Computed values

RbBa2Ta3O10 in P4/mmm, tetragonal, (001) face
functional: r2SCAN+rVV10
depth of the conduction band minimum below the vacuum level in semilocal DFT: 2.80 eV
semilocal ionisation potential IP = E_vac − EV: 5.24 eV

Ag2HgGeTe3Se in Cm, (11-2) surface
functional: r2SCAN+rVV10
depth of the conduction band minimum below the vacuum level in semilocal DFT: 4.78 eV
semilocal ionisation potential IP = E_vac − EV: 4.99 eV

CuPt-ordered GaAs0.5P0.5, (11-20) face
functional: r2SCAN+rVV10
depth of the conduction band minimum below the vacuum level in semilocal DFT: 3.72 eV
semilocal ionisation potential IP = E_vac − EV: 5.22 eV

Sr3(AsO4)2 in R-3m, rhombohedral, (0001) face
functional: r²SCAN
depth of the conduction band minimum below the vacuum level in semilocal DFT: -0.17 eV
semilocal ionisation potential IP = E_vac − EV: 4.89 eV